Computed values

pauflerite (vanadyl sulfate), (011)-oriented surface by r2SCAN+rVV10 → surface energy 0.74 J/m2
DyFe4Be in P6/mmm, (10-12)-oriented surface by DFT-r2SCAN → surface energy 2.12 J/m2
Ta2Cr3Si in P63/mmc, (0001) surface, no spin by DFT-r2SCAN → surface energy 3.61 J/m2
SrCeO3 in Pnma, (001) surface by DFT-r2SCAN → surface energy 0.97 J/m2